Computed values

[AM05] MgSeO4 [Cmcm], Nb substituting for Se, 1 in 6: calculated largest spacing between adjacent energy levels near the Fermi level = 2.728 eV, calculated gap between the highest occupied and lowest unoccupied levels = 0.028 eV